{"formula": "anatase-type SnO2", "sg": "I41/amd", "xc": "r²SCAN", "remark": "doubtful", "directional harmonic mean hole mass ⟨1/mh*⟩⁻¹ [mₑ]": 3.399}
{"formula": "ZrSi5C3Ge3", "sg": "P3m1", "xc": "PET-OMAD-S (machine-learned potential)", "average volume per atom [Å3/atom]": 16.1}
{"formula": "Mo9PtRuCu", "sg": "P4mm", "xc": "MACE-MPA-0 (machine-learned potential)", "lowest zone-centre optic mode frequency (negative when imaginary) [cm^-1]": 47.14}
{"formula": "HfGe2SiO8", "sg": "Pm", "case": "+1.6% biaxial strain in the (001) plane", "xc": "r2SCANh", "calculated direct band gap [eV]": 3.365}